Calculated properties

Task: estimate the DFT-r2SCAN result for NaAgCO3 in P6_3/mmc, hexagonal (remark: doubtful: the cell and its end members may not have kept one structure).
Answer: Na2CO3–Ag2CO3 mixing energy (P63/mmc endmembers as reference) -30.36 meV atom⁻¹